[DFT (PBEsol)] CGe3Si3Ta (Pmm2, #25): electronic density of states near the Fermi level (within about 0.2 eV) = 0.425 states/eV per atom